crystal, symmetry, system, functional, remark, result, experiment
monoclinic BaPbN2C2S2Cl2, No. 6, "-2.4% strain along [010], no Poisson relaxation", HSE06@PBE, -, computed electronic band gap 3.87 eV, -
tetragonal Ba3Fe2O5F2, No. 139, -, PBE+U, -, net magnetization 0.00 μ_B/atom, -
tetragonal ordered Ga0.25Al0.75As, No. 115, -, GW (G₀W₀@PBE), -, computed electronic band gap 1.94 eV, "Ga0.25Al0.75As (alloy, F-43m): band gap 2.0 eV (300 K, indirect, Schottky barrier photoresponse)"
ScInAl2N4, I-4, "+2% biaxial strain in the (001) plane, other dimensions held", PBE, without LO-TO splitting, highest Γ-point phonon frequency 623 1/cm, -
PbBr4, P-43m, -, rev-vdW-DF2, -, computed direct band gap 0.178 eV, -
Y2Mn2O7, Fd-3m, spins alternating (001) planes, PBEsol, -, largest atomic spin magnetic moment 2.699 Bohr magnetons; E − EFM (FM-initialized reference) -3.73 meV per Mn atom, -
cubic ordered Cd0.75Zn0.25, No. 221, -, PBE, -, electronic DOS in a window of about ±0.2 eV centered on the Fermi energy 0.344 states/eV per atom, -
orthorhombic ordered AlP0.25As0.75, No. 25, "(001) biaxial strain, ε = +1.5%", PBE, -, harmonic mean of the directional hole effective masses 0.255 m_e, -
AuCuIn8, C222, -4.5% biaxial strain in the (001) plane, PBEsol, -, mean atomic volume 22.5 Å³ per atom, -
trigonal In3AlGa2P3As3, No. 159, -, PBE, -, Hill shear modulus 31.45 GPa; Young's modulus (Voigt–Reuss–Hill average) 79.55 GPa; highest zone-center phonon frequency of the computed cell 352.6 1/cm; total energy with respect to the P31m configuration with 67% unlike-atom pairs -0.069 meV atom⁻¹, -
CSiO4, P21, -, r²SCAN, doubtful, harmonic mean of the directional hole effective masses 2.671 m_e, -
tetragonal Fe2Pt3, No. 139, -, MACE-MPA-0 (machine-learned potential), -, E_form -0.22 eV/atom, -
TiAgAl2, P4/mmm, at 1.5 GPa, PBE, without LO-TO splitting, highest Γ-point phonon frequency 329 1/cm, -
CuBiSCl2, Cmcm, -1% uniaxial strain along [010], PBE, -, d_max from Bi to its first coordination shell 3.219 Å; average lateral strain 0.247 %, -
cubic CsRbZrCl6, No. 216, +0.8% uniaxial deformation along [110], PBE, doubtful, harmonic mean of the directional hole effective masses 2.187 m_e, -
trigonal ScInAlN3, No. 156, +0.75% uniaxial deformation along [11-20], MACE-MPA-0 (machine-learned potential), -, strain energy 0.538 meV atom⁻¹; axial stress under uniaxial loading (tensile positive) 2.096 GPa, -
monoclinic Mg10GeBi, No. 5, "+2.4% biaxial strain parallel to (001), zero out-of-plane strain", r²SCAN, -, electronic DOS in a window of about ±0.4 eV centered on the Fermi energy 0.420 states/eV per atom, -
PtCo3GeSi3, Pm, -, MACE-MPA-0 (machine-learned potential), -, E_form -0.50 eV/atom, -
tetragonal ordered CdSe0.25Te0.75, No. 121, -, PET-MAD-S 1.6 (machine-learned potential), -, mean atomic volume 33.6 Å³ per atom, -
YB6, Pm-3m, -, PET-OMAD-S (machine-learned potential), -, mean atomic volume 9.7 Å³ per atom, -
beta-Ag2Te, P21/c, -, PBEsol, -, minimum distance from Ag to any other atom 2.816 Å, -
cubic scandium monotelluride (ScTe), No. 216, -, PBEsol, -, E_form -0.74 eV/atom, -
monoclinic ordered K0.8Na0.2Cl, No. 12, "+2% biaxial strain parallel to (001), zero out-of-plane strain", PBE, -, CBM effective mass 0.45 m_e, -
trigonal tellurium, No. 152, -, LDA, -, bulk modulus B 44 GPa, bulk modulus 23.3 GPa (298 K)
monoclinic ordered Ga0.5Al0.5Sb, No. 8, -, r²SCAN+D3(BJ), -, CBM effective mass 0.11 m_e, -
trigonal Sr2TiVTe6, No. 164, -, RPBE, -, net magnetization 0.11 μ_B/atom, -
monoclinic MgMnOSe, No. 6, -, PBE, -, net magnetization 0.00 μ_B/atom, -
ZrSnSe4, -, two-dimensional (2D) nanosheet, PBE, -, electronic DOS in a window of about ±0.2 eV centered on the Fermi energy 0.192 states/eV per atom, -
GeSi2O6, C2, -, PBE, -, mean atomic volume 13.7 Å³ per atom, -
monoclinic Pt2ZnCoO4, No. 10, -, PBE, -, mean atomic volume 11.2 Å³ per atom, -
1T-HfS2, P-3m1, "+2% uniaxial strain along [1-100], other dimensions held", PBE+D3(BJ), -, frequency of the lowest Γ-point optical mode (negative values denote imaginary frequencies) 145.0 1/cm; average ε∞ 8.752; polarization-averaged long-wavelength refractive index 2.958, "unstrained HfS2 (CdI2 type, P-3m1): electronic permittivity 6.2 (in the basal plane, 298 K, infrared reflectance); unstrained HfS2 (P-3m1): refractive index 2.49"
Ga8P7As, Cm, on the lattice of In8P7As, HSE06, -, computed direct band gap 0.591 eV, -